Simulation summary

Ti3ON (space group #44) / r2SCAN / magnetic moment 0.00 μB/atom
La2GeF2 (space group P-3m1) / r2SCAN / magnetic moment 0.00 μB/atom
YP2O6F (space group #24) / LDA / magnetic moment 0.00 μB/atom
Al3Zn3Pt4Ca2 (space group #191) / r²SCAN+rVV10 / magnetic moment 0.00 μB/atom